Simulation summary

| crystal | case | method | remark | log10 of the uptake rate on Mo(110) over that on SiO2 (150 °C) |
|---|---|---|---|---|
| bare Mo(110) surface relative to amorphous SiO2 with 4.1 OH nm⁻² | initial uptake of tricarbonyl(trimethylenemethane)ruthenium after the inhibitor butanal (100 Pa; a layer with a one-molecule gap in each cell wherever it stays), precursor gas at 10 Pa | transition-state theory on rev-vdW-DF2//r²SCAN+rVV10 (no better than guessing on published processes) | this method missed its lab check on sticking probabilities; first steps on ideal surfaces, not a film's selectivity; one patch of a glass that a learned potential made; the reference surface relaxed to a lower form; the slab has a lower form; this approach missed its lab check on selectivity; uptake on Mo(110) is rough | -18.8 |